At the optB88-vdW level, monoclinic YSc2GaN4 (Cm, #8) shows a direction-averaged hole mass mh (harmonic mean) of 0.517 m_0.